DFT results

Formula; Case; Method; Remark; ΔE_rxn (to separated products) [eV]; ΔE_des (gaseous product) [eV]
hydroxylated m-HfO2(001) slab carrying 7.6 bridging OH groups per square nanometre; "reaction O-H* + O-Ta(NMe2)4* → (O)2Ta(NMe2)3* + HNMe2 (later ligand exchange; following O-H* + Ta(NMe2)5 → O-Ta(NMe2)4* + HNMe2; the grafted Ta is bonded to two O and one OH of the surface), 1.06 nm² supercell"; r2SCAN+rVV10; "not checked against measurements; other bonds change too"; -0.04; 0.90